DFT results

MACE-MPA-0 (machine-learned potential) gives CaCoNi2Ga4 (R-3m, no. 166) (remark: without LO-TO splitting) a highest phonon wavenumber at q = 0 (without LO–TO splitting) of 206 cm⁻¹.
MACE-MPA-0 (machine-learned potential) gives AlNbCN (C2/m) (remark: without LO-TO splitting) a highest phonon wavenumber at q = 0 (without LO–TO splitting) of 589 cm⁻¹.
GGA-PBEsol gives Zr3TaMn8 (R3m, no. 160) (moments aligned ferromagnetically) a density of states N(E) averaged over approximately EF ± 0.4 eV of 1.279 states/eV per atom, an electron spin polarization in an energy window around EF of 19.31 % and a max. atomic spin moment ms of 0.843 μB.
HSE06+D3 gives C10H6Cl2N2S2 (P-1, no. 2) (under 3 GPa) a calculated minimum direct energy gap of 3.236 eV and a hole conductivity effective mass (directional harmonic mean) of 3.666 mₑ.
r²SCAN gives HgN4H8Cl2 (C2/m) an optical transition energy (median) of 9.766 eV.
r²SCAN gives YAuOSe (Cmme, no. 67) (remark: doubtful) a hole conductivity effective mass (directional harmonic mean) of 0.320 mₑ.
EAM (force field) gives CuAu5 (C2/m, no. 12) an atomic volume of 16.2 Å^3/atom.
MACE-MPA-0 (machine-learned potential) predicts that Hf2FeSi (Pmmn, no. 59) has a Debye temperature derived from elastic moduli of 306.2 K.
r²SCAN predicts that Ba3CaSn2O9 (P-3m1) (-3% biaxial strain in the (10-10) plane) has an atomic volume of 14.8 Å^3/atom.
revTPSS gives TiRhPdGa (F-43m) (on the lattice of MnRhPdGa) a calculated energy gap of 0.00 eV.
rVV10 gives C8H10P2 (P2_1/c, no. 14) (remark: doubtful) a hole conductivity effective mass (directional harmonic mean) of 3.431 mₑ.
r²SCAN gives CdSiP2 (I-42d) (-2.4% uniaxial strain along [110]) a hole conductivity effective mass (directional harmonic mean) of 0.312 mₑ, a strain energy per atom of 4.255 meV atom⁻¹ and an applied uniaxial stress (σ > 0 for tension) of -2.702 GPa. In experiments on unstrained CdSiP2 (chalcopyrite, I-42d), the hole mass is 0.7 m_e.